Computed values

aqueous-phase [In(NH3)6]3+, S = 0 state in an octahedral environment | B3LYP-D4/C-PCM with no outer waters | In-NH3 coordination bond length 2.291 Å